First-principles data

Q: What does optB86b-vdW give for Nb1 O5 V1 (space group Pmn2$_{1}$)?
A: The computed band gap is 1.8 eV.

Task: estimate the PBEsol+DMFT result for Co2Pt7 (space group Fmmm).
Answer: computed band gap 0.0 eV

Q: What does r²SCAN give for Fe2 Ir1(110) surface (space group C2/m) (7.9-Å-thick slab)?
A: The computed band gap is 0.0 eV.

Task: estimate the HSEsol result for Co1 Ru2(11-20) surface (space group P-6m2) (7.9-Å-thick slab).
Answer: computed band gap 0.0 eV

Q: What does r²SCAN give for Na1 Se1 (space group P6$_{3}$/mmc)?
A: The computed band gap is 0.8 eV.

Task: estimate the HSE06 result for Al1 Cu2 La1 Mg1(100) surface (space group I-4m2) (4.1-Å-thick slab).
Answer: computed band gap 0.0 eV

Q: What does HSEsol give for Cs3 F1 H2(100) surface (space group I4/mmm) (6.5-Å-thick slab)?
A: The computed band gap is 2.4 eV.

Q: What does LDA give for Hf4 Pd1 Sb1 Ti2 (space group Pm)?
A: The computed band gap is 0.0 eV.

Task: estimate the HSE06 result for Ni1 Ti1(100) surface (space group Pnma) (10.2-Å-thick slab).
Answer: computed band gap 0.0 eV
As measured, bulk Ni1 Ti1 (austenite, Pm-3m) has a band gap of 0 eV (metallic, no gap).

Task: estimate the HSE06 result for Ga4 Pd2 Sc3 (space group P-6).
Answer: computed band gap 0.0 eV

Task: estimate the r²SCAN result for Al1 Co1 Cr2 Y2 (space group C2/m).
Answer: computed band gap 0.0 eV

Q: What does HSE06 give for F10 Ga2 Ge1 Pb1 (space group C2)?
A: The computed band gap is 5.3 eV.